With LDA, we obtain for Cd₂Mg₂Cs₄Sb₃As in Fmm2 a mixing energy relative to Cs₂MgCdAs₂ and Cs₂MgCdSb₂ in the P4̄m2 structure of 7.830 meV per atom.